Nb3TiB2Sn2 (space group P3m1) was studied in HSE06, where its volume per atom equals 16 Å³/atom.